Calculated properties

According to r2SCAN+rVV10, the Ni monomer on monolayer WSe2 has an adatom–Se bond length (shortest) at the lowest-barrier diffusion transition state of 2.13 Å, a z_TS − z_top(clean) for the lowest-barrier hop of 1.09 Å, a net Bader charge at the saddle point of the lowest-energy hopping path of 0.25 e and a magnitude of the adatom's Hirshfeld spin moment at the transition state of the lowest-barrier hop of 0.00 μB.